Computed values

Compound; Symmetry; System; Functional; Remark; Result
orthorhombic yttrium aluminum oxide (Y₃AlO₆); Cmc2₁; F incorporated on the O sublattice, site 8b at 0.16 0.02 0.27; r2SCAN with HSE06 band edges; further charges may be stable; "charge-state transition level (+1/0) referenced to the VBM 5.01 eV; charge-state transition level (+1/0) under the CBM 1.06 eV"
orthorhombic cesium niobium bromide (CsNb₄Br₁₁); Pmma; Se incorporated on the Br sublattice, site 4j at 0.09 0.5 0.22; r2SCAN+rVV10 with HSE06 band edges; -; "charge-state transition level (+1/0) referenced to the VBM 0.06 eV; charge-state transition level (+1/0) under the CBM 1.03 eV; charge-state transition level (0/-1) referenced to the VBM 0.89 eV; charge-state transition level (0/-1) under the CBM 0.20 eV"
orthorhombic sodium lead iodide (Na₂PbI₄); Cmmm; O incorporated on the I sublattice, site 4g at 0.24 0 0; r2SCAN+rVV10 with HSE06 band edges; further charges may be stable; "charge-state transition level (0/-1) referenced to the VBM 0.81 eV; charge-state transition level (0/-1) under the CBM 2.75 eV"
orthorhombic RbTiO(PO₄); Pna2₁; Rb vacancy, site 4a at 0.11 0.19 0; r2SCAN with HSE06 band edges; further charges may be stable; "charge-state transition level (+1/-1) referenced to the VBM 1.15 eV; charge-state transition level (+1/-1) under the CBM 3.64 eV"
aluminum nitride (AlN); -; Y incorporated on the Al sublattice neighboring Si incorporated on the Al sublattice; PBE0; -; "charge-state transition level (+1/0) referenced to the VBM 5.61 eV; charge-state transition level (0/-1) referenced to the VBM 5.76 eV"
cubic Na₃AsS₃; P2₁3; Ge incorporated on the As sublattice; r2SCAN with HSE06 band edges; -; "charge-state transition level (+1/0) referenced to the VBM 1.07 eV; charge-state transition level (+1/0) under the CBM 2.36 eV; charge-state transition level (0/-1) referenced to the VBM 1.58 eV; charge-state transition level (0/-1) under the CBM 1.85 eV"
rhombohedral Y₂(CN₂)₃; R3̄c; interstitial H atom; r2SCAN with HSE06 band edges; -; "charge-state transition level (+1/-1) referenced to the VBM 2.96 eV; charge-state transition level (+1/-1) under the CBM 2.26 eV"
beta-Ga2O3; C2/m; C on O's site next to interstitial H; PBE0; -; "charge-state transition level (+3/+1) referenced to the VBM 2.71 eV; charge-state transition level (+1/-1) referenced to the VBM 3.00 eV"
hexagonal lanthanum copper tin selenide (La₃CuSnSe₇); P6₃; Sn vacancy; DFT-HSE06; -; "charge-state transition level (+2/+1) referenced to the VBM 0.67 eV; charge-state transition level (+2/+1) under the CBM 1.51 eV; charge-state transition level (+1/0) referenced to the VBM 0.90 eV; charge-state transition level (+1/0) under the CBM 1.28 eV; charge-state transition level (0/-2) referenced to the VBM 1.18 eV; charge-state transition level (0/-2) under the CBM 1.00 eV"
HfZrO4; Pc; Al on Zr's site, an ordered alloy; PBE0; the host may rearrange around Al_Zr(+1); charge-state transition level (+1/0) referenced to the VBM 0.90 eV
tetragonal Sr₄SbAsO; I4mm; F incorporated on the O sublattice; DFT-HSE06; -; "charge-state transition level (+1/0) referenced to the VBM 1.73 eV; charge-state transition level (+1/0) under the CBM 0.01 eV"
orthorhombic CaSiN₂; Pbca; N-on-Si antisite, site 8c at 0.23 0.52 0.81; r2SCAN with HSE06 band edges; further charges may be stable; "charge-state transition level (+1/-1) referenced to the VBM 1.81 eV; charge-state transition level (+1/-1) under the CBM 2.93 eV; charge-state transition level (-1/-2) referenced to the VBM 2.59 eV; charge-state transition level (-1/-2) under the CBM 2.15 eV; charge-state transition level (-2/-3) referenced to the VBM 3.04 eV; charge-state transition level (-2/-3) under the CBM 1.71 eV"
orthorhombic barium gallium oxide (BaGa₄O₇); Pmn2₁; F incorporated on the O sublattice, site 4b at 0.13 0.72 0.86; DFT-HSE06; -; "charge-state transition level (+1/-1) referenced to the VBM 4.01 eV; charge-state transition level (+1/-1) under the CBM 0.57 eV"
tetragonal DyBi₂O₄I; P4/mmm; Dy vacancy; DD-RSH-CAM; "further charges may be stable; 4f levels left out"; "charge-state transition level (+1/-3) referenced to the VBM 0.61 eV; charge-state transition level (+1/-3) under the CBM 1.99 eV"
cubic ordered Ge₀.₁₂₅Si₀.₈₇₅; P4̄3m; B incorporated on the Ge sublattice; r2SCAN with HSE06 band edges; -; "charge-state transition level (0/-1) referenced to the VBM 0.05 eV; charge-state transition level (0/-1) under the CBM 0.92 eV"
hexagonal lithium magnesium ruthenium hydride (LiMg₂RuH₇); P6₃/mmc; Mg-on-Li antisite; r2SCAN with HSE06 band edges; -; "charge-state transition level (+1/0) referenced to the VBM 4.50 eV; charge-state transition level (+1/0) under the CBM 0.05 eV"